With optB86b-vdW, we obtain for the (110) surface of orthorhombic PtAgCuZn (space group Pmm2) (4.5 Å thin film) an electronic DOS in a window of about ±0.2 eV centered on the Fermi energy of 0.383 states/eV per atom.
Calculations on the (100) surface of InAl2P3 (space group Cmc21) (12.0 Å film) with HSE06@PBE yield an ionization potential of 6.18 eV.
With PBEsol+D3, we obtain for the (100) surface of monoclinic GaAlS<sub>3</sub> (space group C2/m) (7.6 Å thin film) an EA of 5.48 eV.
Calculations on hexagonal BaGa<sub>5</sub> (space group P6/mmm) with r²SCAN+D3(BJ) (remark: doubtful: it includes the strain energy of another functional's geometry) yield a formation energy per atom of -0.30 eV atom⁻¹.
Calculations on a slab cut parallel to the (110) plane of Li<sub>2</sub>GaPTe (roughly 10 angstroms thick, using the ordered phase's crystallographic axes, outermost lithium atoms replaced by silver) with r²SCAN yield a work function φ of 4.83 eV.
Calculations on In substituting for Sn (next to 2 Pb and 2 Sn) in Sn2PbSi (space group Pmm2) (25% In) with PBE yield an a-axis length of 4.258 angstrom, a unit-cell parameter b of 4.623 angstrom, a cell length c of 6.840 angstrom, a mean dopant–neighbour distance over the 4 closest atoms of 2.907 angstrom and a relative change in volume per atom of -0.448 %.
Calculations on the (100) surface of tetragonal Ag<sub>2</sub>NiSn (space group P4/nmm) (4.2 Å thin film) with r²SCAN yield an electronic DOS in a window of about ±0.2 eV centered on the Fermi energy of 0.553 states/eV per atom.
Calculations on a 2D sheet of ordered Hf<sub>0.5</sub>Zr<sub>0.5</sub>Se<sub>0.5</sub>S<sub>0.5</sub>Te with PET-MAD-S 1.6 (machine-learned potential) yield a mixing enthalpy ΔH<sub>mix</sub> with respect to HfZrSe<sub>2</sub>Te<sub>2</sub> and HfZrS<sub>2</sub>Te<sub>2</sub> in the same 2D structure of 1.349 meV/atom.
Calculations on the (100) surface of Sr2ZrTiO6 (space group I4/m) (8.4 Å film) with PBEsol yield an ionization potential of 6.09 eV.
Measurements on CuInS2 (I-42d) find an ionisation energy of 5.05 eV. Calculations on the (110) surface of chalcopyrite copper indium sulfide (5.8 Å thin film) with HSE06 yield an ionization potential of 5.94 eV.
Calculations on the (11-20) surface of trigonal ordered HgS<sub>0.5</sub>Se<sub>0.5</sub> (space group P3m1) (4.3 Å thin film) with PBE yield an ionization potential of 5.48 eV.
With r²SCAN, we obtain for Ga4TeSe3 (space group Cm) (remark: doubtful: it includes the strain energy of another functional's geometry) a formation energy per atom of -0.61 eV atom⁻¹.
With PET-OMat-S (machine-learned potential), we obtain for the (001) surface of cubic palladium diselenide (12.5 Å thin film) an E<sub>surf</sub> of 0.20 J m⁻².
Calculations on orthorhombic AgCuNiSn (space group Pmm2) with PW91 yield an electronic DOS in a window of about ±0.4 eV centered on the Fermi energy of 0.434 states/eV per atom.
With PET-MAD-S 1.6 (machine-learned potential), we obtain for the (100) surface of orthorhombic ordered Cd<sub>0.8</sub>Zn<sub>0.2</sub>Te (space group Imm2) (4.6 Å thin film) an E<sub>surf</sub> of 0.24 J m⁻².
Calculations on orthorhombic ordered TaW<sub>0.5</sub>Mo<sub>1.5</sub> (space group Amm2) with PET-MAD-S 1.6 (machine-learned potential) yield a modulus of rigidity (Hill average) of 85.82 GPa, a modulus of elasticity (Hill average) of 223.1 GPa, a ν (Hill average) of 0.300, a speed of sound (longitudinal, polycrystalline) of 4.623 km s⁻¹, a transverse elastic wave velocity in the polycrystal of 2.473 km s⁻¹ and a θ<sub>D</sub> from elastic constants of 323.4 K.
Calculations on the (010) surface of monoclinic AlGa<sub>2</sub>B<sub>3</sub>N<sub>6</sub> (space group Cm) (8.6 Å thin film) with LDA (remark: doubtful: the cells may differ in a second way, such as a distortion that only some of them made, so their differences needn't come from the stated change) yield an EA of 3.45 eV.
Calculations on monoclinic ordered Ta<sub>0.2</sub>Nb<sub>0.8</sub>Ru (space group C2/m) with PBEsol yield a formation energy per atom of -0.28 eV atom⁻¹.
With WC, we obtain for a lead atom occupying a copper lattice site (PbCu) in chalcopyrite copper gallium diselenide (doped at 1 in 8, biaxially strained by -1.6% in the (001) plane) a calculated E<sub>LUMO</sub> − E<sub>HOMO</sub> of 0.000 eV.
With LDA, we obtain for a 2D sheet of WTeSe a mixing enthalpy ΔH<sub>mix</sub> with respect to WTe<sub>2</sub> and WSe<sub>2</sub> in the same 2D structure of -14.37 meV/atom.
Calculations on trigonal RuCo (space group P3m1) with r²SCAN yield an electronic DOS in a window of about ±0.4 eV centered on the Fermi energy of 1.046 states/eV per atom, a spin polarisation in the vicinity of the Fermi level of -11.77 % and a max. atomic spin moment m<sub>s</sub> of 1.846 Bohr magnetons.
Calculations on the (100) surface of tetragonal Ti<sub>3</sub>Nb (space group I4/mmm) (5.9 Å thin film) with PBEsol yield a mean nearest-neighbour (NN) spacing of 2.683 angstrom, a height difference between the highest and lowest nuclei in the film of 3.731 angstrom and a shortest interatomic contact of 2.662 angstrom.
Experiment gives Ta2O5 (phase not stated) an electron affinity of 3.3 eV. Calculations on the (010) surface of orthorhombic Ta<sub>2</sub>O<sub>5</sub> (tantala) (space group Cmmm) (13.1 Å thin film) with PBE yield an EA of 4.67 eV.
Calculations on orthorhombic AlGaSbBi (space group I2<sub>1</sub>2<sub>1</sub>2<sub>1</sub>) with r²SCAN (remark: doubtful: it includes the strain energy of another functional's geometry) yield a formation energy per atom of -0.12 eV atom⁻¹.
Experiment gives undoped KNiF3 (cubic perovskite, Pm-3m) a band gap of 6.2 eV (approximate value). Calculations on a neutral nickel vacancy defect (VNi) in perovskite potassium nickel trifluoride (40 atoms per supercell) with r²SCAN+rVV10 yield a calculated widest gap in the density of states around E<sub>F</sub> of 1.765 eV and a calculated E<sub>LUMO</sub> − E<sub>HOMO</sub> of 0.000 eV.
Calculations on monoclinic ordered Ga<sub>0.5</sub>Al<sub>0.5</sub>N (space group Cm) with PBE yield a formation energy per atom of -0.93 eV atom⁻¹.
With PBEsol, we obtain for FeCoTi2 (space group Fm-3m) a magnetization M of 0.22 Bohr magnetons per atom.
With r²SCAN, we obtain for a neutral niobium vacancy defect (VNb) in hexagonal TiNbB<sub>4</sub> (space group P6/mmm) (24 atoms per supercell) an electronic DOS in a window of about ±0.4 eV centered on the Fermi energy of 0.166 states/eV per atom.
With PBEsol, we obtain for the (111) surface of vacancy-ordered double perovskite rubidium hexachloropalladate (11.4 Å thin film) an E<sub>surf</sub> of 0.08 J m⁻².
With PBEsol, we obtain for a neutral lithium vacancy defect (VLi) (site 4 of 4) in rhombohedral Li<sub>4</sub>Rh<sub>2</sub>ZnPb (space group R3m) (32-atom host supercell, chemical potentials taken from the elemental phases) a formation enthalpy of 1.32 eV.
When bulk AlSb (zincblende, F-43m) is measured, the smallest direct gap is 2.22 eV (298 K, electroreflectance). With HSE06@PBE, we obtain for the (110) surface of zinc-blende aluminum antimonide (13.1 Å thin film) a calculated E<sub>g</sub>^dir of 1.771 eV.
With PBEsol, we obtain for an arsenic atom occupying a phosphorus lattice site (AsP) (3-fold site) in monoclinic Au<sub>2</sub>P<sub>3</sub> (space group C2/m) (1 of 18 replaced) a substitutional energy of 0.16 eV.